First-principles data

Calculations on the point defect Se_O in corundum (aluminium oxide) (charge +4, Se relaxed off the site, like an interstitial beside a vacancy, no free-carrier scattering, 1e20 defects/cm³) with PBEsol (partly with r2SCAN force constants) + T-matrix and Boltzmann transport (remark: the same calculation in r2SCAN missed its lab check on dopants that give free carriers; the defect's scattering is probably a little low) yield an average phonon-defect relaxation rate 1/τ at 2 THz, force-constant change only of 3.3 ns⁻¹, an average phonon-defect relaxation rate 1/τ at 3 THz, force-constant change only of 18 ns⁻¹, an average phonon-defect relaxation rate 1/τ at 4 THz, force-constant change only of 80 ns⁻¹, an average phonon-defect relaxation rate 1/τ at 6 THz, force-constant change only of 390 ns⁻¹, an average phonon-defect relaxation rate 1/τ at 8 THz, force-constant change only of 350 ns⁻¹ and an average phonon-defect relaxation rate 1/τ at 12 THz, force-constant change only of 300 ns⁻¹.
With r2SCAN meta-GGA, we obtain for an N vacancy with added O near the Si3N4/Si(001) interface (2.1 Å into the amorphous Si3N4 from interface 1) (remark: one site in one model; not checked against measurements) an oxygen binding energy (positive when bound, relative to the free atom) for a charge-conserving reaction at q = 0 of 7.94 eV.
Calculations on the reaction NiCp(NO)(g) + 3/2 chd(g) → Ni(s) + 3/2 C6H6(g) + CpH(g) + 1/2 N2(g) + H2O(g) (chd: 1,3-cyclohexadiene) with RPBE//rev-vdW-DF2 (remark: this method missed its lab check, putting depositions too far uphill) yield an E_elec(products) − E_elec(reactants) of -2.68 eV, a Gibbs free energy of reaction at 200 °C and 1 bar partial pressure of each gas of -3.76 eV, a Gibbs free energy of reaction at 300 °C and 1 bar partial pressure of each gas of -3.96 eV and a Gibbs free energy of reaction at 400 °C and 1 bar partial pressure of each gas of -4.17 eV.
With r2SCAN with a full core hole, we obtain for an O atom (neighbours Zn at 1.89 Å (which has 3 O), In at 2.20 Å (6 O), In at 2.23 Å (6 O), In at 2.25 Å (6 O)) in amorphous In-Ga-Zn-O (In:Ga:Zn = 3:1:1) (defect-free, quenched sample 5, 1 eV broadening, energy scale calibrated to ZnO's measured peak) (remark: not checked against measurements; a learned potential made the glass) an O K-edge absorption cross section at the 1st of 2 peaks of 1.53 Mb and an oxygen K-edge photoabsorption cross section at peak 2 of 2 of 0.75 Mb.
With r2SCAN+rVV10//rev-vdW-DF2, we obtain for the reaction SiCl2F2* → SiCl2F* + F* on Co/Si-terminated CoSi2(110) (remark: not checked against measurements) a reaction energy with each species adsorbed separately of -0.58 eV.
Calculations on the reaction MoCp2* + H* → Mo(Cp)* + CpH* on Mo(321) with harmonic transition-state theory on optB88-vdW//rev-vdW-DF2 (remark: the same calculation in rev-vdW-DF2 missed its lab check on barriers; an adsorbate's ring lies on the surface, and has nearly left its metal; the saddle is only one stage's, and another may be higher; the barrier may be far too high, as the path may not begin at the reactant's lowest pose; DFT didn't follow the whole path; the saddle is mainly another motion than the bond's breaking) yield a log₁₀(k1/s⁻¹), forward step, per site with θ = 1 for each adsorbed reactant, T = 200 °C of -2.4, a log₁₀(k1/s⁻¹), forward step, per site with θ = 1 for each adsorbed reactant, T = 300 °C of 0.3 and a log₁₀(k1/s⁻¹), forward step, per site with θ = 1 for each adsorbed reactant, T = 400 °C of 2.2.
With HSE06 hybrid DFT, we obtain for interstitial N in 1T-HfS2 (P-3m1) (with the pure elements as reservoirs) (remark: a lower state may be missing; not checked against measurements) a defect formation energy with EF halfway between the VBM and CBM of 1.57 eV, a preferred defect charge q with the electron chemical potential at mid-gap of -1 e, a formation energy at the VBM for charge state +1 of 1.94 eV, a formation energy at the VBM for charge state 0 of 2.15 eV and a formation energy at the VBM for charge state -1 of 2.50 eV.
Calculations on a B atom (in B2H5; bonded to 3 H and B, and to 3 Cu of the surface) of the adsorbed product of the step B2H6 → H* + B2H5* (B2H6 dissociates at its B-H bond) on pristine Cu(111) (coverage 1.14 per nm²) with r2SCAN on r2SCAN+rVV10 geometries (remark: the product may have lower forms) yield a Bader atomic charge q(B) in the electronic ground state of 1.07 e, a Bader charge of B with the core hole (hole charge included) of -0.45 e and a Bader electron gain ΔN of the adsorbate in response to core ionization (overestimates the transferred charge) of 1.03.
With rev-vdW-DF2, we obtain for the band of the antisymmetric C-H stretch of CH3 bonded to Al and Ru (one mode per cell) at the reacting site after the step AlMe3 → AlMe2* + Me* on ruthenium(0001) carrying a quarter monolayer of oxygen in hcp hollows, (2×2) (1.0 nm² cell) (remark: such values missed their lab check in r2SCAN+rVV10; the product may have lower forms) a harmonic frequency of 2983 cm^-1.
Calculations on tetragonal P42/nmc HfO2 with Y and P substituting 3.12% and 3.12% of the cations, respectively (stress-free, one quasi-random Hf30YPO64 cell) with r2SCAN+rVV10 (remark: the tetragonal cell is distorted, and is tetragonal only on average; the cell is held, and may deform if free) yield an effective polar vibrational mode frequency of 207 cm^-1.
Calculations on a Ga atom (bonded to 4 O; 3.68 Å from the defect) at interstitial H (charge -1; as H on metal; nearest metals Ga at 1.6 Å, Ga at 2.0 Å, Ga at 3.1 Å, Ga at 3.6 Å and Ga at 3.6 Å) in amorphous Ga2O3 with LAK on r2SCAN geometries (remark: such values missed their lab check; a learned potential made the glass; usually not the lowest form at this charge) yield a ⁷¹Ga C_Q of -17.8 MHz.
With PBEsol on HSE06 geometries, we obtain for the Sc_Hf–Y_Zr complex in HZO (Pc, No. 7) (polar orthorhombic phase, Hf and Zr in alternate (001) planes, charge -1, spin 1/2, about C1 symmetry, nucleus: O with 1 Hf at 2.04 Å, 1 Sc at 2.16 Å and 1 Zr at 2.16 Å, 2.73 Å from the atom with the most spin) (remark: this charge is never the stable one; the sign means little, as η is near 1) a ¹⁷O CQ of 0.92 MHz.
With r2SCAN-D4//ωB97X-D3(BJ), we obtain for the gas-phase ligand exchange Ti(N(CH3)2)4 + AlI3 → Ti(N(CH3)2)3I + Al(N(CH3)2)I2 (remark: not checked against measurements) a ΔHr(T = 298 K) of -62.6 kJ mol⁻¹.
With r2SCAN molecular dynamics, we obtain for one impact of a neutral 25 eV Ar atom on hydroxylated m-HfO2 (001) bearing 7.6 bridge-bonded OH groups per nm² (incident along the normal, aimed at a point 0.1 Å from the highest Hf atom, on a line that passes 1.83 Å from O at the top and 1.78 Å from O 0.3 Å below the top, slab at 0 K, depths below the host's highest atom, negative above it) (remark: one trajectory, not a mean) an instantaneous depth of the bombarding particle 1.2 fs into the trajectory of -3.20 Å, an instantaneous depth of the bombarding particle 7.1 fs into the trajectory of -2.55 Å, an instantaneous depth of the bombarding particle 13 fs into the trajectory of -1.90 Å, an instantaneous depth of the bombarding particle 18.9 fs into the trajectory of -1.26 Å, an instantaneous depth of the bombarding particle 26.3 fs into the trajectory of -0.55 Å and an instantaneous depth of the bombarding particle 30.5 fs into the trajectory of -0.33 Å.
With GGA-PBEsol, we obtain for a 2-atom Ni cluster adsorbed on Si(111) whose top Si atoms each carry one CH3 (lowest form found, unreacted with the surface) (remark: the same calculation in r2SCAN+rVV10 missed its lab check; an atom lies within the surface; may include a change of the surface itself; the lowest form lies wholly beneath the top layer; a much lower form may have been missed; the flat form isn't level) a −E_form per atom of the adsorbed cluster, relative to isolated adatoms (positive = stable) of 0.05 eV, a dissociation energy for loss of one atom as an isolated adatom of 0.09 eV, a formation energy per atom with respect to bulk metal of 0.45 eV and an energy released per atom on forming the adsorbed cluster from free gas-phase atoms (positive if exothermic) of 5.01 eV.
Calculations on the reaction Hf-O + H2 → Hf-H + H-O of one molecule with one Hf-O bond in a-La2Hf2O7 (at one 2.15 Å bond picked for a low transition state and for a low product, with the attacked Hf bonded to 6 O, and the leaving O to 2 Hf and 2 La at angles of 90°, 123° and 126° to the bond) with PBE0-D3(BJ) on r2SCAN+rVV10 geometries (remark: barely checked against measurements; a learned potential made the glass; other bonds change too; probably about 0.2 eV too low, to judge by coupled cluster on molecules; the search is unsure in glasses with a metal) yield a reaction barrier measured from the molecule's most stable state beside the bond of 0.14 eV.